{"formula": "the reaction Ru(CH2CHCHCH2)* → Ru(CH2CHCHCH)* + H* on Ru(10-11)", "xc": "rev-vdW-DF2", "carbon-hydrogen distance in the activated complex (bond being broken) [Å]": 1.52, "magnitude of the TS imaginary frequency with the slab atoms held fixed [cm-1]": 906, "Bader charge on the adsorbate in the transition state (net) [e]": -0.35, "ZPE difference between transition state and initial state [eV]": -0.18}
{"formula": "MoO(C2H5)F3* dissociation to MoO(C2H4)F3* + H* at the (110) surface of molybdenum", "xc": "rev-vdW-DF2", "carbon-hydrogen distance in the activated complex (bond being broken) [Å]": 1.45, "magnitude of the TS imaginary frequency with the slab atoms held fixed [cm-1]": 712, "Bader charge on the adsorbate in the transition state (net) [e]": -2.05, "ZPE difference between transition state and initial state [eV]": -0.11}